NaAc2Cu3O6 [C2/m] by r2SCAN+rVV10 -> volume 14 Å³ per atom
CuZn4Al [P3m1] by DFT (r2SCAN) -> density 7.01 g/cm³, energy above competing phases 74 meV/atom, cohesive energy 2.24 eV/atom, states at Fermi level 0.28 per eV per atom